Simulation summary

At the r2SCAN+rVV10 level, Nb_Sb in SnSb2Te4 (space group No. 166) (1 out of 8) shows a cell length a of 4.327 angstrom, a unit-cell parameter c of 41.59 angstrom, a mean dopant–neighbour distance over the 6 closest atoms of 2.894 angstrom and an atomic volume change ΔΩ/Ω0 of -1.454 %.

At the PET-OMat-S (machine-learned potential) level, neutral Y_Ga (next to 5 Ga) in Y-Au-Ga compound YAuGa6 (space group No. 123) (32-atom host supercell, chemical potentials taken from the elemental phases) shows a formation energy E_f of -0.28 eV.

At the r2SCAN level, a (100) slab of rhodium zinc antimonide Rh4Zn3Sb (space group No. 139) (4.3 Å slab) shows a mean nearest-neighbor separation of 2.583 angstrom, a geometric slab thickness excluding atomic radii of 2.738 angstrom and a shortest interatomic contact of 2.563 angstrom.

At the PBEsol level, BiIr4Sb3Se4 (space group No. 146) shows an E_f of -0.43 eV atom⁻¹.

According to r2SCAN, MgCd3HgSeTe4 (space group Cm) has a directionally averaged hole effective mass (harmonic mean) of 0.224 m_0, a Hill shear modulus of 13.94 GPa, a Young's modulus E in the Hill approximation of 37.58 GPa, an alloy formation enthalpy from the Imm2 parent compounds Cd4HgSeTe4 and Mg4HgSeTe4 of 5.606 meV atom⁻¹, a Voigt-Reuss-Hill Poisson ratio ν_VRH of 0.347 and a speed of sound (longitudinal, polycrystalline) of 3.243 km s⁻¹.

According to HSE06, a (110) slab of lanthanum gold sulfide La3AuS6 (space group No. 2) (10.7 Å slab) (remark: doubtful: the cells may differ in a second way, such as a distortion that only some of them made, so their differences needn't come from the stated change) has a γ_surf of 0.56 J m⁻².

According to r2SCAN, Cu_Pt in Hf-Pt-Ni compound HfPtNi4 (space group No. 216) (1 out of 4) has a N(E) within ~0.4 eV of EF of 0.940 states/eV per atom.

According to HSE06, the (110) surface of TaIr (space group P4/mmm) (10.1 Å film) has a calculated bandgap of 0.00 eV.

At the HSE06 level, a (11-20) slab of Ga3InN2As2 (space group No. 156) (3.6 Å slab) shows a calculated lowest direct band-gap energy E_dir of 2.683 eV.

At the AM05 level, Si_Ge in AlYGeO5 (space group No. 55) (1 out of 4) (remark: doubtful: it includes the strain energy of another functional's geometry) shows a substitution energy of -2.93 eV.

According to HSE06, the Ti-Sn-Pb compound Ti12SnPb3 (space group No. 44) has a N(E) within ~0.4 eV of EF of 0.760 states/eV per atom.

At the r2SCAN level, the Ca-Au-Cu compound Ca6Au5Cu (space group No. 12) shows a cell length a of 5.088 angstrom, a unit cell dimension b of 15.28 angstrom and a unit-cell parameter c of 7.173 angstrom.

At the PBEsol level, Ir_Cu in 2H-CuYO2 (dopant: Ir, 12.5%) shows a calculated energy of the lowest unoccupied state relative to the highest occupied state of 0.489 eV.

At the r2SCAN level, neutral V_Si (next to 2 Ge, 3 Mo, 3 Si and 2 Ta) in MoTa2Ge2Si4 (space group No. 5) (27-site supercell) shows a mean outward NN displacement Δr around the defect of -0.026 angstrom and a displacement d_max of the most displaced host atom of 0.186 angstrom.

According to LDA, a film, in (001) orientation, of Zr-Nb-Mo compound ZrNb2Mo2 (~9 Å thick, indexed on the ordered crystal's axes, outermost Mo replaced by W) has a N(E) within ~0.2 eV of EF of 1.138 states/eV per atom.

At the BEEF-vdW level, Cd substituting for Al in Ga6AlAs5Sb2 (space group R3m) (1 in 4) (remark: doubtful: the moment doesn't fit the electron count, so bands are partly filled on this k-mesh) shows a calculated energy of the lowest unoccupied state relative to the highest occupied state of 0.000 eV.

At the r2SCAN+D3(BJ) level, AuAs2F12 (space group No. 2) shows a N(E) within ~0.4 eV of EF of 0.180 states/eV per atom.

According to r2SCAN, vanadium substituting for aluminum in rhombohedral perovskite AlBiO3 (dopant: V, 12.5%) has a cell length a of 5.402 angstrom, a unit-cell parameter c of 13.41 angstrom, a mean dopant–neighbour distance over the 6 closest atoms of 2.001 angstrom and an atomic volume change ΔΩ/Ω0 of 1.494 %.

At the HSE12s level, a (100) slab of hafnium palladium copper silicide HfPdCuSi2 (space group No. 119) (7.5 Å slab) shows a calculated bandgap of 0.00 eV.

At the r2SCAN+rVV10 level, a 2D form of iron gallium sulfide Fe2Ga2S5 (space group No. 164) (1-layer slab) (remark: not the ground state) shows an E_f of -0.68 eV atom⁻¹.

According to SevenNet-l3i5 (machine-learned potential), CrNi5 (space group P-62m) has a Hill shear modulus of 79.69 GPa, a Young's modulus E in the Hill approximation of 214.9 GPa, an elastic tensor component C11 of 343.9 GPa, an elastic tensor component C12 of 184.4 GPa, an elastic tensor component C13 of 163.8 GPa and an elastic tensor component C33 of 414.2 GPa.

At the PET-OMat-S (machine-learned potential) level, W_V (site 1 of 3) in titanium tantalum vanadium carbide TiTa2V3C3 (space group No. 156) (1 out of 12) shows a substitution energy of 0.32 eV.

According to PBEsol, a (11-20) slab of scandium indium tin carbide Sc4InSnC2 (space group No. 187) (6.6 Å slab) has a calculated bandgap of 0.00 eV.

According to SG4, a (100) slab of Ca-Mg-Cu compound CaMgCu (space group No. 129) (4.2 Å slab) (remark: doubtful: it includes the strain energy of another functional's geometry) has a γ_surf of 0.79 J m⁻².